{"formula": "CeSi2 (1 1 0)", "sg": "#141", "case": "film thickness 7.1 Å", "xc": "BEEF-vdW", "remark": "doubtful: it includes the strain energy of another functional's geometry", "surface energy [J/m²]": 1.1}
{"formula": "ZrZn3 (0001)", "sg": "#194", "case": "film thickness 10.8 Å", "xc": "HISS", "remark": "doubtful: it includes the strain energy of another functional's geometry", "surface energy [J/m²]": 1.6}
{"formula": "H-phase Ti2AlN (10-10)", "case": "film thickness 7.7 Å", "xc": "DFT-HSE06", "remark": "doubtful: it includes the strain energy of another functional's geometry", "surface energy [J/m²]": 2.8}
{"formula": "CaPdPtGe2 (1 0 0)", "sg": "#129", "case": "film thickness 4.3 Å", "xc": "DFT-PBEsol", "surface energy [J/m²]": 1.0}